Simulation summary

| Crystal | Case | Theory | Remark | Result |
|---|---|---|---|---|
| C11b MoSi₂(110) homojunction with an interfacial carbon coverage of 7.1 atoms/nm² | written bottom/top, parallel close-packed rows | DFT-r2SCAN | an idealized interface; a lower structure may exist | average Bader charge per C atom in the interlayer -1.11 e; minimum C-Si internuclear distance 1.89 Å; minimum C-Mo internuclear distance 2.16 Å |
| CsCl-type RhAl(110) / 8 C atoms nm⁻² / CsCl-type RhAl(110) | written bottom/top, parallel close-packed rows | DFT-r2SCAN | an idealized interface | average Bader charge per C atom in the interlayer -0.82 e; minimum C-Al internuclear distance 2.02 Å; minimum C-Rh internuclear distance 2.01 Å |